First-principles data

At the r²SCAN level, the (110) surface of Ti4MoCo3 (P4/mmm) (4.3 Å film) shows a computed VBM–CBM gap of 0.00 eV.